Calculated properties

monoclinic PdLa3Ge3 (space group C2/m, monoclinic) | r2SCAN | PDOS(EF) of lanthanum 5d orbitals per eV per atom of La 0.44 | PDOS(EF) of lanthanum 4f orbitals per eV per atom of La 0.042 | PDOS(EF) of palladium 4d orbitals per eV per atom of Pd 0.11 | PDOS(EF) of germanium 4s orbitals per eV per atom of Ge 0.013 | PDOS(EF) of germanium 4p orbitals per eV per atom of Ge 0.15
monoclinic Al4Ag5 (space group C2/m, monoclinic) | r2SCAN | occupation n_4d per Ag atom 9.8 | band center ε_4d − EF of occupied Ag states -5.77 eV | occupation n_3p per Al atom 2.5 | band center ε_3p − EF of occupied Al states -4.16 eV
trigonal Pt7Rh4Ni (space group P-3m1, trigonal) | r2SCAN | atomic volume 14.5 A^3/atom
C7H2BrCl2N (space group P21/c) | r²SCAN+rVV10 | occupation n_4p per Br atom 5.0 | occupied Br 4p band center relative to the valence band maximum -1.74 eV | occupation n_3p per Cl atom 5.0 | occupied Cl 3p band center relative to the valence band maximum -3.00 eV
triclinic SrMoO6Se (space group P-1, triclinic) | r2SCAN | electron m* (∥ b) 0.82 m₀
monoclinic Rb2Zn(SO4)2·6H2O (space group P21/c, monoclinic) | r2SCAN | formation energy relative to the convex hull 0.0 meV atom⁻¹ | cohesive energy per atom 3.86 eV atom⁻¹ | calculated density 2.62 g/cc; vs observed: density = 2.5905 g/cm³ (293 K)
orthorhombic AlCu6Hf (space group Pmm2, orthorhombic) | r2SCAN | real part of the dielectric function at 633 nm -5.9 | imaginary permittivity ε″ at 633 nm 21
orthorhombic CuDy2RbSe4 (space group Cmcm, orthorhombic) | HSE06 (remark: 4f levels left out) | computed band gap Eg 1.68 eV
CmPo2O5Br (space group I4/mmm) | r2SCAN | total magnetization 0.00 μB per formula unit
Sr2YFeO5 (space group Cmc21) | r²SCAN+U | atomic volume 14.4 A^3/atom
hexagonal RuTa3Ti2 (space group P63/mmc, hexagonal) | r2SCAN | average volume of titanium atoms by Bader partitioning 12.2 Å3 | average volume of tantalum atoms by Bader partitioning 19.8 Å3 | average volume of ruthenium atoms by Bader partitioning 23.1 Å3
Mg4Ag3In (space group P4/mmm) | r2SCAN | spectral extent of optical hyperbolicity 0.00 eV | mean imaginary dielectric constant ε₂ due to interband transitions at wavelengths of 800 to 2500 nm 40